Computed values

According to ωB97M-V/SMD//B3LYP-D4 with no outer waters, aqueous [Hf(C6H4NO2)(OH)3(H2O)2] (capped octahedral, singlet, ligand bound by 1 carboxyl O and 1 ring N; ligand, in any protonation state: picolinate) has a q_IAO(Hf) of 1.70 e, an intrinsic atomic orbital charge on the picolinate ligand of -0.51 e, a ⟨q_IAO⟩ of the H₂O ligands of 0.18 e, a mean IAO charge of the hydroxo ligands of -0.51 e and a partial charge on the most positive H atom from intrinsic atomic orbital analysis of 0.435 e.